DFT results

## InGaZnO4 (amorphous, quench rate = 270 K/ps), In atom (bonded to 6 O; 2.88 Å from the defect) at interstitial H (charge -1; as a hydroxyl; nearest metals Zn at 2.6 Å, Zn at 2.7 Å, Zn at 2.8 Å, In at 2.9 Å and In at 3.3 Å)
LAK on r2SCAN geometries results
remark: such values missed their lab check, which had only other elements; a learned potential made the glass; metals trap two of the electrons, and in HSE06 such forms are almost never as stable as charge +1; includes a lasting rearrangement of the glass
indium-115 quadrupolar coupling C_Q: 314 MHz